Calculated properties

According to HSE06 hybrid DFT, Ce on Ge's site in diamond-cubic Ge has a nearest-neighbor Ce-Ge distance (charge state +1) of 2.78 Å, a Ce displacement from the ideal lattice site, charge state +1 of 1.28 Å, a nearest-neighbor Ce-Ge distance (charge state 0) of 2.80 Å, a Ce displacement from the ideal lattice site, charge state 0 of 1.24 Å, a nearest-neighbor Ce-Ge distance (charge state -1) of 2.81 Å and a Ce displacement from the ideal lattice site, charge state -1 of 1.22 Å.